- HgZnSTe [Pmm2]: DFT (PBE) calculated band gap 0.00 eV
- GaAlAsSb [P3m1]: GW (G0W0 from PBE) calculated band gap 0.78 eV
- Ni2PAs [Amm2, #38], Amm2 atomic arrangement with 50% mixed pairs: DFT (PBEsol) calculated band gap 0.00 eV
- W4SeTe7 [P3m1, #156], under biaxial strain of -1% in the (0001) plane: DFT (PBE) calculated band gap 0.64 eV